When the point defect Hg_Au (next to 2 Au and 4 Pt) in Ba2Pt5Au5 (No. 47) (Hg doping level: 10%) is calculated with HSE, the density of electronic states g(E) within roughly 0.4 eV on either side of the Fermi level is 0.278 states/eV per atom.

We ran revTPSS on the point defect Sn_Zr (3-fold site) in ZrMoCN (No. 143) (on 1 of 9 sublattice sites) and found that its density of electronic states g(E) within roughly 0.4 eV on either side of the Fermi level is 0.409 states/eV per atom.

When full-Heusler HfNi2Sn is calculated with HSE, the density of electronic states g(E) within roughly 0.4 eV on either side of the Fermi level is 0.313 states/eV per atom.

When Co3PdNi2 (No. 187) is calculated with r²SCAN+rVV10, the density of electronic states g(E) within roughly 0.4 eV on either side of the Fermi level is 0.965 states/eV per atom, the spin polarisation in the vicinity of the Fermi level is -69.90 % and the maximum local spin moment is 2.058 μB.

We ran HSE on the neutral point defect B_Al (site 1 of 5) in Al5BN3As3 (No. 156) (48-atom supercell) and found that its density of electronic states g(E) within roughly 0.4 eV on either side of the Fermi level is 0.093 states/eV per atom.

We ran HSE03 on Ir2Ni8Zn (No. 12) and found that its density of electronic states g(E) within roughly 0.4 eV on either side of the Fermi level is 0.870 states/eV per atom.

When the neutral point defect V_Y in YNi3Si2 (No. 194) (36-atom supercell) is calculated with GGA-PBEsol, the density of electronic states g(E) within roughly 0.4 eV on either side of the Fermi level is 0.582 states/eV per atom.

We ran r²SCAN on the neutral point defect Ni_Ir in NbIrNi4 (No. 216) (24-atom supercell) and found that its density of electronic states g(E) within roughly 0.4 eV on either side of the Fermi level is 1.008 states/eV per atom.

When VW7Mo4Pd4 (I4mm) is calculated with HSE (remark: doubtful: the average over energy may be far from the value at the Fermi level itself, and can even change the other way), the density of electronic states g(E) within roughly 0.4 eV on either side of the Fermi level is 0.555 states/eV per atom.

We ran GGA-PBEsol on Rh5Al (No. 65) and found that its density of electronic states g(E) within roughly 0.4 eV on either side of the Fermi level is 1.127 states/eV per atom.

When YRh3Sn2 (No. 183) is calculated with GGA-PBEsol, the density of electronic states g(E) within roughly 0.4 eV on either side of the Fermi level is 0.342 states/eV per atom.

We ran r²SCAN on the neutral point defect V_Au in Ba2SrAu (No. 123) (32-atom supercell) and found that its density of electronic states g(E) within roughly 0.4 eV on either side of the Fermi level is 1.044 states/eV per atom.

We ran r²SCAN+rVV10 on Hf6C3O2 (No. 12) and found that its density of electronic states g(E) within roughly 0.4 eV on either side of the Fermi level is 0.269 states/eV per atom.

When the point defect Cl_S (site 2 of 3) in Mo3VS6Se2 (No. 187) (on 1 of 18 sublattice sites) is calculated with r²SCAN+rVV10, the density of electronic states g(E) within roughly 0.4 eV on either side of the Fermi level is 0.238 states/eV per atom, the spin polarisation in the vicinity of the Fermi level is 1.28 %, the cell spin magnetic moment is 3.653 μB and the maximum local spin moment is 0.980 μB.

When Ta4Nb2C3 (No. 156) is calculated with optB88-vdW, the density of electronic states g(E) within roughly 0.4 eV on either side of the Fermi level is 0.342 states/eV per atom.

When the point defect In_Ga in RuGa (No. 123) (biaxial ε∥ = -1.5% on (001), 12.5% In) is calculated with GGA-PBEsol, the density of electronic states g(E) within roughly 0.4 eV on either side of the Fermi level is 0.830 states/eV per atom.